{"compound": "Ti4C", "space_group": "Pmn21", "method": "r²SCAN", "total magnetic moment per atom [Bohr magnetons per atom]": 0.00}